{"compound": "O vacancy with 2 added F atoms near the amorphous HfO2/amorphous SiO2 interface", "system": "5.5 Å into the amorphous HfO2 from interface 1", "method": "HSE06", "remark": "one site in one model; a lower structure may be missing; not checked against measurements", "binding energy (positive if bound) relative to 2 separate atoms of interstitial F 4.7 Å into the amorphous HfO2, Fermi level at the VBM of amorphous HfO2 [eV]": 2.34, "E_bind (>0 if bound) with respect to 2 separate F_i at 4.7 Å inside a-HfO2, EF at the a-HfO2 mid-gap [eV]": 2.34}